Formula  System  Theory  Remark  Molecular adsorption energy (negative if bound) [eV]
methylated a-SiO2 (SiOCH model) with 2.8 Si-CH3 and 1.4 OH per nm²  isopropoxodimethylaluminium adsorbed, slab cell with a surface area of 1.45 nm²  rev-vdW-DF2//r2SCAN+rVV10  not checked against measurements; one patch of a glass that a learned potential made; the slab may have a lower form  -1.03
pristine C54-TiSi2(001)  tricarbonyl(1,3-cyclohexadiene)ruthenium adsorbed, slab cell with a surface area of 1.57 nm²  optB88-vdW//r2SCAN+rVV10  not checked against measurements; includes a rearrangement of the surface; the adsorbed molecule has a nearly broken bond; the slab has a lower form  -2.93
amorphous Ta2O5 with 4.7 OH per 100 Å² of surface  bis(ethylbenzene)molybdenum adsorbed, slab cell with a surface area of 1.27 nm²  rev-vdW-DF2//r2SCAN+rVV10  not checked against measurements; crowded by its periodic images; one patch of a glass that a learned potential made; the slab has a lower form  -1.18
W (110), bare  SiH2I2 adsorbed on a full inhibitor layer of aniline (bound by aniline → C6H6N* + ½ H2; 2.0 per nm²), slab cell with a surface area of 1.48 nm²  rev-vdW-DF2//r2SCAN+rVV10  not checked against measurements  -2.93
Cu (111), bare  hexanethiol adsorbed, slab cell with a surface area of 0.88 nm²  rev-vdW-DF2//r2SCAN+rVV10  this method missed its lab check on desorption; crowded by its periodic images  -1.09
Ru (0001), bare  (2,4-dimethylpentadienyl)(ethylcyclopentadienyl)ruthenium adsorbed on a full inhibitor layer of (dimethylamino)trimethylsilane (bound by SiMe3(NMe2) → SiC5H14N* + ½ H2; 1.9 per nm²), slab cell with a surface area of 1.57 nm²  r2SCAN+rVV10  not checked against measurements  -0.70
non-crystalline Si3N4 with 4.3 surface NH2 and 4.3 surface NH per square nanometer  H2O adsorbed on a full inhibitor layer of benzotriazole (bound by benzotriazole + NH2* → C6H4N3* + NH3; 3.4 per nm²), slab cell with a surface area of 1.16 nm²  optB88-vdW//r2SCAN+rVV10  r2SCAN+rVV10 missed its lab check on layers' densities and losses; one patch of a glass that a learned potential made; the slab has a lower form  -0.65
pristine TiN(100)  hexamethyldisilazane adsorbed, slab cell with a surface area of 1.16 nm²  rev-vdW-DF2//r2SCAN+rVV10  not checked against measurements  -0.77
amorphous HfO2 with 6.7 OH per nm²  HfCl4 adsorbed on a full inhibitor layer of pyrrole (bound by pyrrole + OH* → C4H4N* + H2O; 3.3 per nm²), less one molecule per cell,, 1.19 nm² cell  optB88-vdW//r2SCAN+rVV10  not checked against measurements; includes a rearrangement of the surface; one patch of a glass that a learned potential made  -2.16
H-covered Si0.5Ge0.5(100)-(2×1) in which both atoms of every dimer carry one H each  HfCl4 adsorbed, slab cell with a surface area of 1.22 nm²  rev-vdW-DF2//r2SCAN+rVV10  not checked against measurements; one random arrangement of the alloy  -0.44
Mo (110), bare  MoO2Cl2 adsorbed on a full inhibitor layer of N,N-dimethylaniline (bound by PhNMe2 → C8H10N* + ½ H2; 2.0 per nm²), less one molecule per cell,, slab cell with a surface area of 1.54 nm²  optB88-vdW//r2SCAN+rVV10  not checked against measurements  -4.27
amorphous Al2O3 with 7.2 OH per 100 Å² of surface  MoCl5 adsorbed on a full inhibitor layer of 1,3-diisopropylimidazol-2-ylidene (bound by IiPr → IiPr*; 0.9 per nm²), slab cell with a surface area of 1.11 nm²  rev-vdW-DF2//r2SCAN+rVV10  not checked against measurements; one patch of a glass that a learned potential made; the slab has a lower form  -1.88